DFT results

At the DFT-PBE level, β-HgS (F-43m) (remark: doubtful: it includes the strain energy of another functional's geometry) shows an energy difference ΔE with respect to the P3221 phase of -25.31 meV atom⁻¹.
According to DFT (LDA), gray Se has an energy difference ΔE with respect to the P3221 phase of 0.00 meV atom⁻¹.
According to SevenNet-l3i5 (machine-learned potential), trigonal O$_2$Sn (P3$_1$21) has an energy difference ΔE with respect to the P3221 phase of -0.41 meV atom⁻¹.
According to DFT-PBE, rutile GeO2 (P42/mnm) (remark: doubtful) has an energy difference ΔE with respect to the P3221 phase of 2.25 meV atom⁻¹.
According to DFT-PBE, B1 HgTe (initial space group R$\bar{3}$m) (remark: doubtful) has an energy difference ΔE with respect to the P3221 phase of 86.13 meV atom⁻¹.
According to MACE-MPA-0 (machine-learned potential), tetragonal AlBiO$_4$ (I$\bar{4}$) has an energy difference ΔE with respect to the P3221 phase of 23.64 meV atom⁻¹.
At the BKS (force field) level, tetragonal O$_2$Si (I4$_1$/amd) shows an energy difference ΔE with respect to the P3221 phase of -90.29 meV atom⁻¹.
According to PBE+D3(BJ), trigonal S (P3$_1$21) has an energy difference ΔE with respect to the P3221 phase of 0.00 meV atom⁻¹.